DFT results

[PBEsol] magnesium diffusion in the Al lattice (remark: the same calculation in r2SCAN missed its lab check): Mg_Al–V_Al pair migration barrier = 0.58 eV